Simulation summary

At the r²SCAN molecular dynamics level, the recoil ejection of Mo from the surface of H/Mo(110) at a coverage of 10.7 atoms/nm² (Mo given 8.651 eV along the outward surface normal, 10 Mo-Mo and 3 Mo-H bonds to the rest of the surface, Δz = 1.06 Å below the highest atom, 0.84 nm² cell, 0 K, single run) shows a rise of the Mo (at 134.95 fs) of 3.51 Å, a rise of the Mo (at 176.72 fs) of 4.01 Å and a rise of the Mo (at 229.45 fs) of 4.52 Å.